Calculated properties

At the r2SCAN+rVV10 level, a C atom (bonded to H and 2 C, and to Ru of the surface; C-C 1.44 to 1.48 Å, C-surface Ru 2.17 Å; one of 2 alike) of intact adsorbed Mo(C6H6)2 on adsorbate-free Ru(0001) (at a coverage of 0.99/nm²) (remark: partly dissociated, with a bond stretched by over 18%; at best metastable, as a reacted form is lower) shows a C–H bond length of 1.09 Å and a height relative to the topmost heavy atom of the surface before adsorption of 2.2 Å. According to r2SCAN+rVV10, a C atom (bonded to H, 2 C and Ru, and to Pd of the surface) of intact adsorbed Ru(EtCp)2 on adsorbate-free Pd(111) (at a coverage of 0.95/nm²) (remark: partly dissociated, with a bond stretched by over 18%) has a C–H bond length of 1.10 Å, a bond distance R(C–C) of 1.44 Å, a C–Ru bond length of 2.32 Å, a C–Pd bond length to the surface of 2.42 Å and a height relative to the topmost heavy atom of the surface before adsorption of 2.5 Å. According to r2SCAN+rVV10, a C atom (bonded to 3 H and C) of intact adsorbed BuSH on monoclinic HfO2(-111) fluorinated to 18.3 F atoms/nm² (at a coverage of 0.76/nm²) (remark: the surface is metastable, as it has a lower form; a bond of the surface opens) has a C–H bond length of 1.09 Å, a bond distance R(C–C) of 1.52 Å and a height relative to the topmost heavy atom of the surface before adsorption of 2.4 Å. According to r2SCAN+rVV10, a C atom (bonded to 3 H and Al) of intact adsorbed AlMe2(OiPr) on clean β-Si3N4(0001) slab (at a coverage of 0.67/nm²) (remark: the surface is metastable, as it has a lower form; at best metastable, as a reacted form is lower) has a C–H bond length of 1.09 Å, a C–Al bond length of 1.92 Å and a height relative to the topmost heavy atom of the surface before adsorption of 3.0 Å.